Computed values

compound	space group	case	method	theoretical Kane energy at the minimum direct band gap [eV]
K3B6O10Cl	R3m	gap: HSE06, wavelength: 532, thickness: 500	r2SCAN meta-GGA	0.87
Ba2InO3Cl	P4/nmm	-	r2SCAN meta-GGA	2.23